At the r²SCAN+D3(BJ) level, tetragonal RuRb2O2Cl4 [I4/mmm] shows a computed minimum direct band gap of 1.705 eV.
According to PBEsol, tetragonal InAgMg2Se4 [I-42m] (-1.5% biaxial strain in the (100) plane) has a strain-induced change in total energy of 1.507 meV per atom and a half-trace of the in-plane stress tensor (compression negative) of -0.608 GPa.
At the r²SCAN+rVV10 level, trigonal MnTiTe4 [P-3m1] (at 2 GPa) shows a ΔV/V_0 of -5.598 %.
According to r2SCAN, CsRbK2O4 [C2] has a density of 3.464 g/cm³, a mean nearest-neighbour distance of 2.114 Å, a lattice parameter a of 7.061 Å, a cell parameter along the b axis of 7.272 Å, a cell length c of 6.784 Å and a ∠(a, c) of the conventional cell of 97.06 °.
At the MS-B86bl level, InGa2AlO6 [R-3] (at 2.5 GPa) shows a V/N of 11 Å^3/atom.
According to HSE06, rhombohedral ordered HgS0.2Se0.2Te0.6 [R3m] (-2% uniaxial strain along [0001]) has a computed bandgap energy of 0.0 eV.
At the MS-B86bl level, HfZrMoCo [P4mm] (on the lattice of HfZrMoRh) shows a net magnetization of 0.1 Bohr magnetons per atom.
At the optB88-vdW level, tetragonal Ga2ZnCuLa [I-4m2] (remark: doubtful: it includes the strain energy of another functional's geometry) shows an E_form of -0.5 eV/atom.
According to PBEsol+DMFT, VMnF6 [R-3] (remark: not the ground state) has a computed bandgap energy of 1.7 eV.
According to PBEsol, NbW3Al4 [Pm] has a V/N of 15 Å^3/atom.
According to PBEsol, orthorhombic InAuRhY [Pmmm] has a density of states N(E) averaged over approximately E_F ± 0.2 eV of 0.470 states/eV per atom, an avg. Fermi velocity v_F of 6.164 10⁵ m/s, a VRH shear modulus G of 32.74 GPa, a VRH Young's modulus of 90.07 GPa, a Drude plasma energy ħω_p averaged over directions of 5.524 eV and a direction-averaged ρλ of 11.94 10⁻¹⁶ Ω m².
At the PET-OMat-S (machine-learned potential) level, rhombohedral Nb3TiTa2 [R-3m] shows a minimum optical phonon frequency ω_min at the Γ point (imaginary modes negative) of 86.72 cm-1.